{"formula": "SiO₂(101) (α-cristobalite, 4.9 single silanols/nm²)", "case": "reaction O-GaMe2* + AcOH → O-GaMe(OAc)* + CH4 (co-reactant's ligand exchange; following O-H* + GaMe3 → O-GaMe2* + CH4; the grafted Ga is bonded to one O and one OH of the surface), simulation cell of area 1.63 nm²", "xc": "transition-state theory on rev-vdW-DF2//r2SCAN+rVV10", "remark": "r2SCAN+rVV10 missed its lab check on barriers", "log10 of the barrier-crossing rate in s⁻¹ per vacant site from the gas phase at 100 °C and 1 Torr": 3.6, "log10 of the barrier-crossing rate in s⁻¹ per vacant site from the gas phase at 200 °C and 1 Torr": 2.9, "log10 of the barrier-crossing rate in s⁻¹ per vacant site from the gas phase at 300 °C and 1 Torr": 2.4, "log10 of the barrier-crossing rate in s⁻¹ per vacant site from the gas phase at 400 °C and 1 Torr": 2.1, "common logarithm of the rate coefficient in s⁻¹ for reaction from the adsorbed state at T = 100 °C": 4.1, "common logarithm of the rate coefficient in s⁻¹ for reaction from the adsorbed state at T = 200 °C": 5.9}
{"formula": "Ge(111) surface with each topmost Ge atom bonded to one H atom", "case": "etch step (*Ge)Ge(OH)3 + HF(g) → *GeH + GeF(OH)3(g) (HF breaking the last Ge-Ge back bond), in-plane cell area of 1.25 nm²", "xc": "transition-state theory on HSE06-D3(BJ)//r2SCAN+rVV10", "remark": "r2SCAN+rVV10 missed its lab check on barriers", "log₁₀ of the barrier-crossing rate (s⁻¹ per free site) from the gas phase at 25 °C and 1 Torr": -23.7, "log₁₀ of the barrier-crossing rate (s⁻¹ per free site) from the gas phase at 250 °C and 1 Torr": -12.8, "log₁₀ of the barrier-crossing rate (s⁻¹ per free site) from the gas phase at 600 °C and 1 Torr": -6.8, "common logarithm of the rate coefficient in s⁻¹ for crossing the barrier from the adsorbed state at 25 °C": -21.8, "common logarithm of the rate coefficient in s⁻¹ for crossing the barrier from the adsorbed state at 250 °C": -7.1, "common logarithm of the rate coefficient in s⁻¹ for crossing the barrier from the adsorbed state at 600 °C": 0.7}
{"formula": "(100) surface of Si₀.₅Ge₀.₅ in the 2×1 reconstruction with one Cl at each end of every dimer", "case": "etch step (*Si)2SiCl2 + HCl(g) → (*Si)SiCl3 + *SiH (HCl breaking the Si-Si back bond; once the site has reacted with 1 HCl), reacting Si initially bonded to two Cl (2.06, 2.07 Å) and two Si (2.36, 2.38 Å), breaking the 2.38 Å bond, cell area 1.22 nm²", "xc": "transition-state theory on RPBE//r2SCAN+rVV10", "remark": "r2SCAN+rVV10 missed its lab check on barriers; includes the strain of a crowded layer; one random arrangement of the alloy; other bonds change too", "log₁₀ of the barrier-crossing rate (s⁻¹ per free site) from the gas phase at 25 °C and 1 Torr": -34.1, "log₁₀ of the barrier-crossing rate (s⁻¹ per free site) from the gas phase at 250 °C and 1 Torr": -18.5, "log₁₀ of the barrier-crossing rate (s⁻¹ per free site) from the gas phase at 600 °C and 1 Torr": -10.0}
{"formula": "bare 4H-SiC (11-20) slab", "case": "etch step SF6(g) → 4 F (each on 1 Si) + SF2 (on 1 C) (SF6 breaking its S-F bond), cell area 1.07 nm²", "xc": "transition-state theory on RPBE//r2SCAN+rVV10", "remark": "not checked against measurements; a spin crossing wasn't calculated", "log10 r (r in s⁻¹ per free site) from the gas phase at 1 Torr, 25 °C": -5.0, "log10 r (r in s⁻¹ per free site) from the gas phase at 1 Torr, 250 °C": -1.6, "log10 r (r in s⁻¹ per free site) from the gas phase at 1 Torr, 600 °C": 0.5}
{"formula": "(0001) surface of β-Si₃N₄ covered by 6.0 NH₂ and 6.0 NH per nm²", "case": "reaction Fe(CO)5 → Fe(CO)4* + CO (neutral ligand's displacement), surface supercell of 1.50 nm²", "xc": "transition-state theory on RPBE//r2SCAN+rVV10", "remark": "not checked against measurements", "log10 r (r in s⁻¹ per free site), from the gas phase at 1 Torr and 100 °C": -25.6, "log10 r (r in s⁻¹ per free site), from the gas phase at 1 Torr and 200 °C": -19.9, "log10 r (r in s⁻¹ per free site), from the gas phase at 1 Torr and 300 °C": -16.1, "log10 r (r in s⁻¹ per free site), from the gas phase at 1 Torr and 400 °C": -13.4}
{"formula": "amorphous Si₂N₂O terminated with 1.7 NH₂, 3.4 OH and 3.4 NH groups per nm²", "case": "etch step (*N)(*O)2Si(NH2) + HCl(g) → (*O)2SiCl(NH2) + *NH (HCl breaking the Si-N back bond), Si site with initial bond lengths Si-O 1.63, 1.64 Å and Si-N 1.71, 1.72 Å, breaking the 1.72 Å bond, 1.18 nm² cell", "xc": "transition-state theory on r2SCAN+rVV10", "remark": "this method missed its lab check on barriers; its edge-sharing tetrahedra may be unusually reactive; one patch of a glass that a learned potential made; one site of one small amorphous model; the surface is metastable, as it has a lower form", "log₁₀ of the barrier-crossing rate (s⁻¹ per free site) from the gas phase at 250 °C and 1 Torr": -2.7, "log₁₀ of the barrier-crossing rate (s⁻¹ per free site) from the gas phase at 600 °C and 1 Torr": -0.6}
{"formula": "Si(100)-(2×1) passivated with one H per dimer atom (two per dimer)", "case": "etch step (*Si)SiCl3 + Cl(g) → *Si• + SiCl4(g) (Cl• breaking the last Si-Si back bond; once the site has reacted with 2 HCl), cell area 1.18 nm²", "xc": "transition-state theory on RPBE//r2SCAN+rVV10", "remark": "r2SCAN+rVV10 missed its lab check on barriers; a barrierless path may exist; semilocal DFT tends to lower or remove radicals' barriers; the path was followed in a higher electronic state; without the halogen atom's spin-orbit coupling", "log10 r (r in s⁻¹ per free site) from the gas phase at 1 Torr, 25 °C": 1.8, "log10 r (r in s⁻¹ per free site) from the gas phase at 1 Torr, 250 °C": 2.9, "log10 r (r in s⁻¹ per free site) from the gas phase at 1 Torr, 600 °C": 3.6}
{"formula": "diamond(111):H", "case": "reaction NH2(g) + H* → NH3(g) (abstraction by a radical) at a surface C atom, surface supercell of 0.88 nm²", "xc": "transition-state theory on r2SCAN+rVV10", "remark": "this method missed its lab check on barriers", "log10 r (r in s⁻¹ per free site), from the gas phase at 1 Torr and 700 °C": 4.2, "log10 r (r in s⁻¹ per free site), from the gas phase at 1 Torr and 900 °C": 4.2, "log10 r (r in s⁻¹ per free site), from the gas phase at 1 Torr and 1100 °C": 4.3}
{"formula": "AlN(10-10) passivated with one NH₂ group per top-layer Al and one H atom per top-layer N", "case": "reaction N-AlH2(NMe3)* + NH3 → N-AlH(NH2)(NMe3)* + H2 (co-reactant's ligand exchange; following N-H* + AlH3(NMe3) → N-AlH2(NMe3)* + H2; the grafted Al is bonded to one N and two NH2 of the surface), simulation cell of area 0.93 nm²", "xc": "transition-state theory on HSE06-D3(BJ)//r2SCAN+rVV10", "remark": "r2SCAN+rVV10 missed its lab check on barriers", "log10 of the barrier-crossing rate in s⁻¹ per vacant site from the gas phase at 100 °C and 1 Torr": -1.7, "log10 of the barrier-crossing rate in s⁻¹ per vacant site from the gas phase at 200 °C and 1 Torr": -1.0, "log10 of the barrier-crossing rate in s⁻¹ per vacant site from the gas phase at 300 °C and 1 Torr": -0.5, "log10 of the barrier-crossing rate in s⁻¹ per vacant site from the gas phase at 400 °C and 1 Torr": -0.1, "common logarithm of the rate coefficient in s⁻¹ for reaction from the adsorbed state at T = 100 °C": 2.9, "common logarithm of the rate coefficient in s⁻¹ for reaction from the adsorbed state at T = 200 °C": 4.8}
{"formula": "clean Ge0.875Sn0.125(001)-2×1, strained to the lattice of Ge (−1.9%)", "case": "reaction SiH3CH3(g) → SiH2CH3* + H* (dissociative adsorption) at the two atoms of one dimer (bare Ge and bare Ge), 2.56 nm² cell", "xc": "transition-state theory on RPBE//r2SCAN+rVV10", "remark": "r2SCAN+rVV10 missed its lab check on barriers; a lower path may exist; one random arrangement of the alloy", "log10 r (r in s⁻¹ per free site), from the gas phase at 1 Torr and 300 °C": -6.2, "log10 r (r in s⁻¹ per free site), from the gas phase at 1 Torr and 400 °C": -5.0, "log10 r (r in s⁻¹ per free site), from the gas phase at 1 Torr and 500 °C": -4.0}
{"formula": "hydroxylated monoclinic HfO2(-111), with 2.3 terminal OH, 2.3 bridging OH and 2.3 H2O per nm²", "case": "reaction O-H* + InMe3 → O-InMe2* + CH4 (first ligand exchange), 1.31 nm² cell", "xc": "transition-state theory on RPBE//r2SCAN+rVV10", "remark": "r2SCAN+rVV10 missed its lab check on barriers", "log10 r (r in s⁻¹ per free site), from the gas phase at 1 Torr and 100 °C": -11.4, "log10 r (r in s⁻¹ per free site), from the gas phase at 1 Torr and 200 °C": -9.1, "log10 r (r in s⁻¹ per free site), from the gas phase at 1 Torr and 300 °C": -7.6, "log10 r (r in s⁻¹ per free site), from the gas phase at 1 Torr and 400 °C": -6.5}
{"formula": "HfF₄ (100)", "case": "ligand transfer F* + SiBr4 → Br* + SiFBr3, which hands Br to a top Hf atom (originally bonded to 6 F), cell area 1.52 nm²", "xc": "transition-state theory on HSE06-D3(BJ)//r2SCAN+rVV10", "remark": "r2SCAN+rVV10 missed its lab check on barriers", "log10 r (r in s⁻¹ per free site) from the gas phase at 1 Torr, 150 °C": -3.9, "log10 r (r in s⁻¹ per free site) from the gas phase at 1 Torr, 250 °C": -3.2, "log10 r (r in s⁻¹ per free site) from the gas phase at 1 Torr, 350 °C": -2.7, "log10 of the unimolecular rate constant in s⁻¹ at 150 °C, adsorbed state to transition state": 1.8, "log10 of the unimolecular rate constant in s⁻¹ at 250 °C, adsorbed state to transition state": 3.7, "log10 of the unimolecular rate constant in s⁻¹ at 350 °C, adsorbed state to transition state": 5.0}